Simulation summary

* near-interfacial V atom occupying one Si site in a stack of SiO2 on the polar planes of 4H-SiC, interface 2: SiO2 on C-face 4H-SiC(000-1), depth in SiC: 1.3 Å, nearest neighbors of site: 4 C: HSE06 (remark: one site in one model; shallow levels aren't counted) favored charge state with the Fermi energy at the 4H-SiC VBM 1 e, defect charge state with the Fermi level at the conduction band edge of 4H-SiC -1 e